Calculated properties

Within r2SCAN+SOC, CaSr<sub>2</sub>BaSb<sub>2</sub>O (space group No. 107) (remark: The undoped crystal's own electrons and holes change the coefficient by 10 μV/K or more up to 10¹⁸ per cm³ at 900 K, and the second set's often at heavier doping and lower temperature too. Those values hang on the gap, and on giving electrons and holes the same relaxation time. r2SCAN usually makes a gap too narrow. HSE06 gives these bands a gap of 1.27 eV) is found to have a undoped Seebeck coefficient (600 K) of -184 μV/K and a undoped Seebeck coefficient (900 K) of -169 μV/K.